PBE0-D3(BJ)//ωB97X-D3(BJ) run on the gas-phase dissociation InMe(NHMe) → InMe + NHMe (remark: not checked against measurements) finished: BDE at 0 K = 1.28 eV
ωB97M-V//ωB97X-D3(BJ) run on gas-phase RuF(CO)₄ fragmenting into Ru(CO)₄ and atomic fluorine (remark: not checked against measurements) finished: BDE at 0 K = 3.59 eV
ωB97M-V//ωB97X-D3(BJ) run on gas-phase dissociation IrCp(C2Me2) → Ir(C2Me2) + Cp, C2Me2: 2-butyne (remark: not checked against measurements) finished: BDE at 0 K = 4.93 eV
CCSD(T)//ωB97X-D3(BJ) run on gas-phase SFBr fragmenting into SF and atomic bromine (remark: not checked against measurements) finished: BDE at 0 K = 2.23 eV
B2GP-PLYP-D3(BJ)//ωB97X-D3(BJ) run on gas-phase IrO₂F₂ fragmenting into IrOF₂ and atomic oxygen (remark: not checked against measurements; spin-contaminated) finished: BDE at 0 K = 3.12 eV
B2GP-PLYP-D3(BJ)//ωB97X-D3(BJ) run on the gas-phase dissociation Ir(EtCp)(C2H4)2 → Ir(EtCp)(C2H4) + C2H4 (remark: not checked against measurements) finished: BDE at 0 K = 2.21 eV
CCSD(T)//ωB97X-D3(BJ) run on gas-phase dissociation AlMe2(NSi2H6) → AlMe(NSi2H6) + CH3 (remark: not checked against measurements) finished: BDE at 0 K = 3.56 eV
PBE0-D3(BJ)//ωB97X-D3(BJ) run on the gas-phase dissociation Mo(CO)(CNMe) → Mo(CNMe) + CO, CNMe: methyl isocyanide (remark: not checked against measurements; a ground state's spin is unsure) finished: BDE at 0 K = 1.63 eV
PBE0-D3(BJ)//ωB97X-D3(BJ) run on gas-phase HCS fragmenting into CH and atomic sulfur (remark: not checked against measurements) finished: BDE at 0 K = 6.18 eV
r2SCAN-D4//ωB97X-D3(BJ) run on gas-phase GeH₂Br₂ fragmenting into GeH₂Br and atomic bromine (remark: not checked against measurements) finished: BDE at 0 K = 3.41 eV
B2GP-PLYP-D3(BJ)//ωB97X-D3(BJ) run on the gas-phase dissociation HfCl4(thf) → HfCl3(thf) + Cl, thf: tetrahydrofuran (remark: not checked against measurements) finished: BDE at 0 K = 5.23 eV
r2SCAN-D4//ωB97X-D3(BJ) run on gas-phase dissociation Hf(OEt)4 → Hf(OEt)3 + OEt (remark: not checked against measurements; a structure keeps a stray imaginary mode) finished: BDE at 0 K = 4.82 eV
CCSD(T)//ωB97X-D3(BJ) run on reaction V(NH₂)₄(g) → V(NH₂)₃(g) + NH₂(g) (remark: not checked against measurements; some of this molecule's thresholds have a large triples correction) finished: BDE at 0 K = 3.46 eV
r2SCAN-D4//ωB97X-D3(BJ) run on the gas-phase dissociation OsMe3 → OsMe2 + CH3 (remark: not checked against measurements) finished: BDE at 0 K = 2.59 eV
PBE0-D3(BJ)//ωB97X-D3(BJ) run on Ru–OH bond cleavage in gas-phase Ru(OH) (remark: not checked against measurements; an atom's spin-orbit lowering may be too small) finished: BDE at 0 K = 3.19 eV
B2GP-PLYP-D3(BJ)//ωB97X-D3(BJ) run on gas-phase SiHFI₂ fragmenting into SiHI₂ and atomic fluorine (remark: not checked against measurements) finished: BDE at 0 K = 6.23 eV